Computed values

Crystal & Symmetry & Method & Index of refraction at 589 nm almost perpendicular to the ab-plane & Refractive index n at 8° from [100] (λ = 589 nm) & Refractive index at 589 nm nearly normal to the ac plane \\
\hline
Li3Ag3CuF8 & C2/m & r²SCAN shifted to the HSE06 gap & 1.63 & 1.65 & 1.65 \\